First-principles data

tetragonal RuO2 (ruthenium dioxide) (No. 136), rutile-type, [110] uniaxial tension, all other stress components relaxed
functional: DFT-r2SCAN
remark: run without spin, though a magnetic state lies lower at the highest stress
separation of the ruthenium–oxygen neighbours most extended by the load at 0% applied tensile strain: 1.934 Å
separation of the ruthenium–oxygen neighbours most extended by the load at 1% applied tensile strain: 1.950 Å
separation of the ruthenium–oxygen neighbours most extended by the load at 2.5% applied tensile strain: 1.972 Å